Calculated properties

the aqueous cleavage of the Si-H bond of Si-H at a corner of a ten-atom cage cut from silicon and capped with H, as on a (111) face (a cluster model of silicon) by water (helped by H3PO4) (3 further explicit waters, etchant at 1 mol/L, associative path) was studied in LC-ωPBE-D3(BJ)/SMD//B3LYP-D4 (remark: this method missed its lab check), where its Gibbs free energy of association of the separated reactants into the reactant complex at 25 °C equals 20.4 kJ mol⁻¹, its ΔG of the adduct intermediate with respect to the separate reactants at 25 °C equals 158.0 kJ mol⁻¹, its free-energy change at 25 °C on going from the separated reactants to the second transition state (in which Si–H breaks and 2 H transfers occur) equals 162.6 kJ mol⁻¹ and its free energy of the product complex with respect to the isolated reactants at 25 °C equals -15.0 kJ mol⁻¹.
Within ωB97M-V/SMD//B3LYP-D4, water attack on cluster-modeled SiO2 (SiF3-OSi(OH)3) with Si-O bond rupture in aqueous solution (1 further explicit water, in pure water, associative path) (remark: this method missed its lab check) is found to have a Gibbs free energy of association of the separated reactants into the reactant complex at 25 °C of 8.3 kJ mol⁻¹, a relative Gibbs energy of TS1 (Si-O formation, 25 °C, separated reactants taken as zero) of 19.8 kJ mol⁻¹, a Gibbs free energy of the first intermediate (adduct) relative to the separated reactants at 25 °C of 15.2 kJ mol⁻¹, a TS2 free energy referenced to the free reactants (H-transfer step, T = 25 °C) of 30.1 kJ mol⁻¹, a Gibbs energy ΔG of the 2nd intermediate (addition complex) relative to the infinitely separated reactants at 25 °C of 25.3 kJ mol⁻¹ and a Gibbs free energy of the third intermediate (adduct) relative to the separated reactants at 25 °C of 29.5 kJ mol⁻¹.